First-principles data

* 3C-silicon carbide, hydrogen interstitial paired with a carbon vacancy, 3C polytype, charge 0, C2v symmetry: HSE06 at r2SCAN's lattice mean distance from H to 2 Si neighbours (for the defect's H) 1.641 Å
* 2H-molybdenum ditelluride, lithium replacing molybdenum: r2SCAN+rVV10 Bader charge of the Li atom (defect charge 0) 0.86 e, Bader charge of the Li atom (defect charge -3) 0.87 e
* the reaction AlHF2* → AlHF* + F* on Ir(111): harmonic transition-state theory on RPBE//rev-vdW-DF2 (remark: no saddle was found on the path) log10 of the reaction probability per collision from the gas (300 °C) 0.0
* Re_2/(2×1)-O/Mo(110) (θ_O = 0.5 ML, O at 3-fold hollow sites), lowest form found, including any reaction with the surface: RPBE (remark: the same calculation in r2SCAN+rVV10 missed its lab check; it reacts with the surface, and a lower structure may well be missing) binding energy per atom against isolated adatoms (positive if bound) 1.10 eV, energy per atom relative to the bulk metal 1.68 eV, binding energy per atom against free atoms (positive if bound) 5.36 eV
* the reaction Ni(CH3NC(CH3)NCH2)* → Ni* + CH3NC(CH3)NCH2* on Al-terminated Ni2Al3(10-11): harmonic transition-state theory on rev-vdW-DF2 (remark: this method missed its lab check on barriers; the saddle has no imaginary mode on a rigid slab; a lower minimum than the products' lies just after the saddle) log10 of the backward rate constant in s⁻¹ (300 °C, per site at unit coverages) 4.9
* hydroxylated monoclinic HfO2(-111), with 2.3 terminal OH and 2.3 bridging OH per nm², reaction O-H* + Sb(OEt)3 → O-Sb(OEt)2* + EtOH (first ligand exchange), 1.31 nm² cell: RPBE//r2SCAN+rVV10 (remark: r2SCAN+rVV10 missed its lab check on barriers; crowded by its periodic images; other bonds change too; the saddle may be that of another motion) activation barrier (from the adsorbed state) 0.43 eV, transition-state energy (relative to the separated reactants) 0.23 eV, reverse barrier (from the adsorbed products) 0.34 eV
* 180°-rotated stack of monolayer MgCl2 on monolayer SnS2 with AbC CbA registry, sites lettered from the bottom, anions in capitals, strained to a common lattice: HSE06-D3(BJ) on r2SCAN+rVV10 geometries (remark: not checked against measurements; sensitive to the layer spacing, which this method didn't relax) energy relative to AbC AcB stacking 71.17 meV per unit cell
* aqueous conversion of [TaO(C7H4O3)(OH)2(H2O)]⁻ (distorted octahedral, singlet, ligand bound by 1 carboxyl O and 1 phenolic O) to [TaO(C7H4O3)(OH)2]⁻ (square pyramidal, singlet, ligand bound by 1 carboxyl O and 1 phenolic O), balanced by liquid water; ligand, in any protonation state: salicylate: LC-ωPBE-D3(BJ)/SMD//B3LYP-D4 with no outer waters (remark: not checked against measurements) standard Gibbs energy change at 25 °C 4.9 kJ/mol
* gaseous Zr(NH2)(NMe2), name: amido(dimethylamido)zirconium: binary-encounter-Bethe (BEB) theory on G0W0 levels//ωB97X-D3(BJ) (remark: not checked against measurements; a ground state's spin is unsure; spin-contaminated) total electron-impact ionization cross section at 50 eV 18.1 Å², total electron-impact ionization cross section at 70 eV 18.5 Å², total electron-impact ionization cross section at 100 eV 17.6 Å², total electron-impact ionization cross section at 200 eV 13.6 Å², total electron-impact ionization cross section at 500 eV 7.86 Å², total electron-impact ionization cross section at 1000 eV 4.73 Å²
* bare NiSi(010), in the setting Pnma, whose b is the shortest axis, surface Ni atom (bonded to 5 Si, and to I and Ti of the adsorbate; level with the adsorbate-free surface's top heavy atom) beside intact adsorbed TiI4, coverage 0.89 per nm²: RPBE ΔSCF on r2SCAN+rVV10 geometries (remark: its lab check passed, but had no case like this; the thin slab distorts; the surface is metastable, as it has a lower form; partly dissociated, with a bond stretched by over 18%; its calibration, in a metal, may not carry over; at best metastable, as a reacted form is lower) core-level Ni 2p3/2 binding energy (from the Fermi level, calibrated to one measured line) 852.71 eV
* amorphous 2:3:1 indium-gallium-zinc oxide, O atom (of those within 4 Å) whose 1s level changes most at interstitial H (charge -1): r2SCAN ΔSCF (remark: not checked against measurements; a learned potential made the glass; without the cell's charged background, about 0.2 eV higher per unit of positive charge; some sites aren't minima in HSE06; some sites include a lasting rearrangement of the glass; most sites probably have a lower form) core-level O 1s binding-energy shift (relative to its element's mean in the defect-free film, mean over 32 sites) -0.33 eV, core-level O 1s binding-energy shift (relative to its element's mean in the defect-free film, lowest of 32 sites) -1.21 eV, core-level O 1s binding-energy shift (relative to its element's mean in the defect-free film, highest of 32 sites) 0.55 eV, core-level O 1s binding-energy shift (relative to its element's mean in the defect-free film, mean over the 4 sites where it's bonded to 2 In and 1 Ga) -0.44 eV, core-level O 1s binding-energy shift (relative to its element's mean in the defect-free film, mean over the 3 sites where it's bonded to 3 In and 1 Ga) -0.31 eV, core-level O 1s binding-energy shift (relative to its element's mean in the defect-free film, mean over the 11 sites where it's bonded to 1 In and 2 Ga) -0.30 eV
* the reaction TaCl5* → TaCl4* + Cl* on Al-terminated Al3Ta(110) precovered with 3.6 CH3CH(CH2)CH3 per nm², 1.4 nm² cell: harmonic transition-state theory on r2SCAN+rVV10//rev-vdW-DF2 (remark: the same calculation in rev-vdW-DF2 missed its lab check on clean surfaces' barriers; the layer rearranges into a higher form than its reference, and a lower one may exist; may be too fast, as any rise to the separated fragments isn't counted) log10 of the forward rate constant in s⁻¹ (200 °C) 9.5, log10 of the forward rate constant in s⁻¹ (300 °C) 10.1, log10 of the forward rate constant in s⁻¹ (400 °C) 10.4, log10 of the reaction probability per collision from the gas (300 °C, if the layer doesn't block it) -3.2
* SiH3Cl* → SiH2Cl* + H* over Si-terminated tetragonal WSi2(112) in the presence of 4.0 N(CH3)2 per nm², 1.24 nm² cell: r2SCAN+rVV10//rev-vdW-DF2 (remark: not checked against measurements) reaction energy (each species adsorbed separately) -0.75 eV
* a-GaZnO (Ga:Zn = 5:1), O atom (bonded to 4 Ga at 1.86 to 2.18 Å), defect-free, quenched sample 4: HSE06 on r2SCAN geometries (remark: such values missed their lab check; a learned potential made the glass) quadrupole coupling C_Q of ¹⁷O 3.43 MHz
* 2H-phase MoSe2 (P63/mmc) with 6.25% substitution of F for Se (dopant density 2.0×10²¹ cm⁻³), bulk layered crystal, periodic array of neutral dopants, at the undoped r2SCAN+rVV10 lattice, site symmetry m, no spin-orbit coupling: LAK on r2SCAN+rVV10 geometries (remark: not checked against measurements; another form is close in energy, and other methods may prefer it; one dopant per cell can't show mixed charge states) number of free carriers per dopant in the host's bands 0.00
* Na-Al co-doped wurtzite ZnO with 25% Na and 25% Al on the cation sites, stress-free, one quasi-random Zn24Na12Al12O48 cell: PBEsol (remark: not checked against measurements) longitudinal sound speed along c at open circuit 6.29 km/s
* interstitial O near the interface of amorphous HfO2 on amorphous InGaZn4O7, 2.4 Å into the amorphous HfO2 from interface 1, bonded to 3 Hf + 1 O at charge +2, bonded to 4 Hf at charge -2: TASK (remark: one site in one model; includes a wider rearrangement of the stack; the defect moves or rebonds away from this site; not converged with the cell's size; the same calculation in HSE06 missed its lab check) transition level above valence band of amorphous InGaZn4O7 (0/-2) 1.14 eV
* amorphous 2:1:3 indium-gallium-zinc oxide, O atom (bonded to 2 In and 2 Zn; 3.93 Å from the defect) at an O vacancy (charge +2; the missing O was bonded to 2 In and 1 Zn; nearest metals Zn at 2.3 Å, In at 2.3 Å, In at 2.8 Å, In at 3.1 Å and In at 3.2 Å): HSE06 on r2SCAN geometries (remark: such values missed their lab check; a learned potential made the glass) quadrupole coupling C_Q of ¹⁷O 3.43 MHz
* (101) face of alpha-cristobalite SiO2 carrying 4.9 hydroxyls per square nanometre as single silanols, Cl atom (in C2H5Cl3W; bonded to W; accepting an H bond from O; one of 3 alike) of the adsorbed product of the step O-WCl4* + BEt3 → O-WEtCl3* + BEt2Cl (earlier: WCl5 binds at O-H and loses Cl as HCl), coverage 0.61 per nm²: PBEsol ΔSCF on r2SCAN+rVV10 geometries (remark: not checked against measurements; the product may have lower forms) core-level Cl 2p3/2 binding-energy shift (relative to Cl bonded to H in gaseous HCl) -2.60 eV
* A-type lanthana, silicon replacing lanthanum paired with fluorine replacing oxygen, charge 0, at a 4-fold site of O, C1 but nearly Cs symmetry: RPBE at r2SCAN's lattice mean distance from Si to 2 O neighbours (for the defect's Si) 1.747 Å, mean distance from F to 3 La neighbours (for the defect's F) 2.488 Å
* Al–O bond-breaking reaction of the Al2O3 model cluster Al(OH)2(H2O)-OAl(OH)2(H2O) with HO2⁻ (O–O bond retained) in water, 3 further explicit waters, etchant at 1 mol/L, a path on which the metal first binds the new group: LC-ωPBE-D3(BJ)/SMD//B3LYP-D4 (remark: this method missed its lab check; the metal has fewer neighbors than in many solids, so may react far more easily than its film; the metal may hold too few waters; ωB97M-V's barriers on metals are below measured ones; forms with a further bridge, which can be much lower, were left out) Gibbs energy barrier at 25 °C (largest rise from the reactants or any minimum reached first) 43.7 kJ/mol, log10 of the Eyring rate per bond in s⁻¹ (25 °C, 1 mol/L of etchant) 5.1
* amorphous InGaZnO4 capped with amorphous HfO2, O atom (bonded to 3 Ga at 1.88 to 2.00 Å; 2.9 Å from the defect's centre; 4.8 Å into the amorphous InGaZnO4 from the other interface) at an O vacancy (charge 0; 6.5 Å into the amorphous InGaZnO4 from the interface) in a stack: HSE06 ΔSCF (remark: atoms' shifts narrowly missed their lab check; one small model of the interface) core-level O 1s binding-energy shift (relative to the mean line inside the amorphous InGaZnO4 without the defect) 0.72 eV
* amorphous 5:1:6 indium-gallium-zinc oxide, Zn atom (bonded to 4 O and 1 H; to 4 O without the defect; 1.79 Å from the defect) at interstitial H (charge -1; as H on metal; nearest metals Zn at 1.7 Å, Zn at 1.8 Å, Zn at 2.9 Å, Zn at 2.9 Å and In at 3.1 Å): LAK on r2SCAN geometries (remark: such values missed their lab check; a learned potential made the glass; usually not the lowest form at this charge) quadrupole coupling C_Q of ⁶⁷Zn 18.1 MHz
* Ag/Al(111) (single adatom, B step, triangular microfacet): transition-state theory on RPBE with r2SCAN+rVV10's prefactor (remark: the same calculation in r2SCAN+rVV10 missed its lab check on barriers; the prefactor is assumed, and may be tenfold off) rate per path of descending the step by exchange (25 °C) 1.3e+10 s⁻¹, rate per path of descending the step by exchange (100 °C) 3.3e+10 s⁻¹